Computed values

Q: What does r2SCAN+U give for CaNi$_2$O$_4$ (calcium nickel oxide) [I4$_1$/amd, tetragonal]?
A: The m$_h$ (∥ ab) is 2.5 m0 and the effective mass of holes in the c direction is 0.74 m0.

Q: What does r2SCAN+U give for CrWF$_6$ (chromium tungsten fluoride) [R-3, rhombohedral]?
A: The E$_f$ is -2.8 eV/atom.